{"compound": "ordered W₀.₂₅Mo₀.₇₅Se₀.₇₅Te₁.₂₅", "space_group": "Pm, monoclinic", "system": "+3% equibiaxial strain in (001)", "method": "r²SCAN+D3(BJ)", "maximum first-shell bond length around molybdenum [Å]": 2.997, "out-of-plane strain normal to (001) [%]": -3.400}
{"compound": "Ca₃MnO₄ (calcium manganese oxide)", "space_group": "C2/m, monoclinic", "method": "rigid-ion Morse (force field)", "mean atomic volume [A^3/atom]": 13.0}